Calculated properties

TASK predicts that ReW$_{2}$S$_{2}$Se$_{4}$ in P3m1, #156 (on the lattice of ReTi2S2Se4) has an electronic density of states near the Fermi level (within about 0.2 eV) of 0.169 states/eV per atom.
DFT-PBEsol gives Mg3CrO6 in R3 an elastic tensor component C$_{13}$ of 66.63 GPa, an elastic tensor component C$_{33}$ of 211.0 GPa, an elastic tensor component C$_{44}$ of 38.90 GPa, a Hill-averaged Poisson ratio of 0.310, a longitudinal wave velocity of the polycrystalline aggregate of 7.348 km s⁻¹ and a transverse elastic wave velocity in the polycrystal of 3.853 km s⁻¹.
DFT-r2SCAN gives Ni$_{2}$AuSn in F$\bar{4}$3m, #216 a crystallographic density D$_{x}$ of 12.14 g/cm^3, an avg. NN distance r$_{NN}$ of 2.680 Å, a cell parameter a of 6.188 Å and an average distance from the Au site to its 8 nearest neighbors of 2.680 Å.
DFT-PBEsol gives CoAuCu$_{3}$In in P3m1, #156 (on the lattice of PdAuCu3In) an electronic density of states near the Fermi level (within about 0.2 eV) of 0.858 states/eV per atom, a spin polarization ratio near the Fermi energy of -58.33 % and a highest spin magnetic moment among all atomic sites of 1.473 μB.
rVV10 predicts that C12H14N4O6Cd in P-1 has an electron effective mass m* of 1.85 m_0.
DFT-HSE06 gives PtPd$_{2}$Zn$_{6}$ in C2/m, #12 a calculated energy gap of 0.0 eV.
DFT-HSE06 predicts that MgTi3Fe4 in R-3m (remark: doubtful) has an electronic density of states near the Fermi level (within about 0.2 eV) of 0.322 states/eV per atom, a spin polarization ratio near the Fermi energy of 18.52 % and a highest spin magnetic moment among all atomic sites of 2.745 μB.
DFT (LDA) predicts that PtNi$_{6}$Ge in P$\bar{6}$m2, #187 (no spin) has an electronic density of states near the Fermi level (within about 0.2 eV) of 1.808 states/eV per atom.